Computed values

| crystal | space group | case | theory | remark | surface energy per unit area [J m-2] | experiment |
|---|---|---|---|---|---|---|
| ceria (cerium dioxide) | - | (111) facet, slab thickness = 12.5 Å | MACE-MPA-0 (machine-learned potential) | - | 0.58 | CeO2 (Fm-3m): mean surface energy = 0.86 J/m² (surface enthalpy, hydrated surface, averaged over facets, calorimetry on nanoparticles) |
| La3NPSb | P21/m | (110) facet, slab thickness = 11.5 Å | SevenNet-l3i5 (machine-learned potential) | - | 0.75 | - |
| La2Pd6P | R-3m | (0001) surface, 17.0 Å film | HISS | doubtful: it includes the strain energy of another functional's geometry | 0.92 | - |
| RbCuFCl2 | I4/mcm | (100) surface, 14.6 Å film | GGA-PBEsol | - | 0.20 | - |
| Co2AlSi2 | P-3m1 | (10-10) facet, slab thickness = 6.7 Å | LDA | doubtful: it includes the strain energy of another functional's geometry | 2.67 | - |
| B3N2P | I-4m2 | (100) surface, 8.3 Å film | PBEsol+D3(BJ) | doubtful: it includes the strain energy of another functional's geometry | 1.74 | - |
| LaRh2 | P63/mmc | (10-10) surface, 4.6 Å film | MACE-MPA-0 (machine-learned potential) | - | 1.26 | - |
| CoPt5 | P-62m | (10-10) facet, slab thickness = 8.2 Å | HISS | doubtful: it includes the strain energy of another functional's geometry | 1.50 | - |